{"formula": "bare zinc-blende ZnS(110)", "case": "recoil ejection of Zn from the surface, kick along the outward normal to the Zn atom, which has 3 Zn-S bonds to the surface and lies 0.56 Å below the highest atom, 1.22 nm² cell at 0 K", "xc": "r2SCAN molecular dynamics", "remark": "not checked against measurements", "estimated residual outward kinetic energy of Zn after escape, for a recoil energy of 7.413 eV [eV]": 0.08, "estimated residual outward kinetic energy of Zn after escape, for a recoil energy of 7.821 eV [eV]": 0.76}